First-principles data

Ag2HgSiSeS3 in Cm by r2SCAN → highest phonon frequency 522 cm-1, highest longitudinal phonon frequency at gamma 522 cm-1, mean phonon frequency 183 cm-1, Debye temperature of the mean phonon frequency 351 K, widest phonon gap 91 cm-1, zero point energy 34.0 meV/atom
Sr3Cu2RuO9 in #164 by r2SCAN (remark: has imaginary modes; may be too low, without LO-TO splitting) → highest phonon frequency 721 cm-1